Computed values

At the PBEsol, harmonic level, Au (Fm-3m) shows a lowest phonon among the waves that double the cell (negative if imaginary) by PBEsol of 59 cm⁻¹, a most imaginary phonon (negative, or 0 if there is none) by PBEsol of 0 cm⁻¹, a top of the phonon spectrum by PBEsol of 153 cm⁻¹, a mean phonon frequency by PBEsol of 89 cm⁻¹, a ratio of the lowest phonon gap's upper edge to its lower (1 if there is no gap) by PBEsol of 1 and a zero-point energy by PBEsol of 16.6 meV per atom. At the PBE0 level, CsRb2Hf3Ge3TaO16 (#8) shows a calculated band gap of 6.03 eV. At the HSE06+D3 level, AlHfTe3 (R-3) shows a net moment of 0.00 μB per atom. At the r²SCAN level, BiZn2Sb3 (#14) shows a volume of 31.9 Å³ per atom. At the r²SCAN level, cubic double perovskite strontium aluminum niobate shows a bulk modulus of 185 GPa. According to r2SCAN+rVV10, AlLa3 (#221) has a shear modulus of 20 GPa and a Young's modulus of 52 GPa. According to Boltzmann equation in r2SCAN+rVV10, Pr2O2Te (praseodymium oxytelluride) (#139) (temperature: 300) has a mean lattice thermal conductivity in r2SCAN with dispersion forces at 300 K of 9.1 W/(m K), a lattice thermal conductivity in its worst direction at 300 K by the Boltzmann equation in r2SCAN of 4.38 W/(m K), a ratio of the best direction's lattice thermal conductivity to the worst's at 300 K by the Boltzmann equation in r2SCAN of 2.60, a mean width of the phonons, as a share of their frequency, at 300 K by the Boltzmann equation in r2SCAN of 1.10 % and a share of the lattice thermal conductivity that is tunnelling between modes at 300 K by the Boltzmann equation in r2SCAN of 1.00 %. At the r²SCAN level, MgRhAl4 (Pmma) (spin-orbit: if heavy) shows a phonon-limited resistivity at 300 K along the best direction of 10.54 μΩ cm, a ratio of the highest to the lowest resistivity by direction of 2.42, a phonon-limited resistivity at 77 K by Ziman's formula in r2SCAN, with any correction for spin-orbit coupling of 2.14 μΩ cm, a rise of the phonon-limited resistivity with temperature at 300 K in r2SCAN, with any correction for spin-orbit coupling of 0.381 % per K, a Drude lifetime of the electrons at 300 K in r2SCAN, with any correction for spin-orbit coupling of 14.5 fs and a plasma energy in r2SCAN, with any correction for spin-orbit coupling of 4.49 eV. According to Boltzmann equation in PET-MAD, on a structure that the potential relaxed and DFT didn't, BiGaBa11As8 (#45) (temperature: 300) has a share of the lattice thermal conductivity that is tunnelling between modes at 300 K by the Boltzmann equation in a learned potential of 54.92 %, a share of the heat-carrying phonons' scattering that is by four-phonon collisions at 300 K by the Boltzmann equation in a learned potential of 10.4 %, a free path beyond which half of the heat is carried at 300 K by the Boltzmann equation in a learned potential of 18.1 nm, a lattice thermal conductivity along a at 300 K by the Boltzmann equation in a learned potential of 0.40 W/(m K), a lattice thermal conductivity along b at 300 K by the Boltzmann equation in a learned potential of 0.36 W/(m K) and a lattice thermal conductivity along c at 300 K by the Boltzmann equation in a learned potential of 0.37 W/(m K). At the r2SCAN+rVV10, Reuss's bound at 300 K level, Al11Mn13Cu4Te32 (#81) shows a Reuss bulk modulus at 300 K by r2SCAN of 38.6 GPa. At the r²SCAN level, wolframite-type scandium tantalate (#13) shows a net moment of 0.00 μB per atom. According to r²SCAN, In2CdSiO6 (#36) has a calculated band gap of 0.98 eV. At the HSE level, CaMgO4 (#14) shows a calculated least direct gap of 5.86 eV. At the r²SCAN level, the (111) surface of FeNiSi4 (I41/amd) (no spin) shows a work function of 4.99 eV. According to r²SCAN, Ta4Ba3KO12 (#229) has a contrast of the reflectance between polarisations at 633 nm of 0 points, a mean ε2 of the transitions between bands from 800 to 2500 nm of 0.5, a mean absorption of a small sphere in water from 700 to 1350 nm of 53.9 μm² per μm³ and a mean absorption of a small sphere in water from 400 to 700 nm of 6.2 μm² per μm³. At the HSE level, BeB2CN4 (#31) shows a volume of 5.9 Å³ per atom. At the r²SCAN level, Zr3MgY2Li2N7 (#160) shows a bulk modulus of 174 GPa. At the r²SCAN level, Mg4B6O12Te (I-43m) shows a volume of 10.3 Å³ per atom. According to r²SCAN, hexagonal Laves phase Ir3Mg2Si has an energy of formation of -0.56 eV per atom. At the HSE level, AlCo4LiO8 (#216) (temperature: 300) shows a lattice thermal conductivity along c at 300 K by the Boltzmann equation in HSE06 of 77.49 W/(m K). At the r2SCAN+rVV10 level, PbRb2Ge (#5) shows a calculated band gap of 0.89 eV. According to r²SCAN, the (111) delta-zirconium dihydride surface has a work function of 3.73 eV. At the G₀W₀@r2SCAN level, 1T'''-MoS2 (P31m) (start: r²SCAN) shows a least direct gap by G0W0 from r2SCAN of 0.76 eV and an excess of the least direct gap over the band gap by G0W0 from r2SCAN of 0.02 eV. According to r²SCAN, the (301) surface of BeMoO4 (beryllium molybdate) (#216) has a surface energy of 0.44 J/m².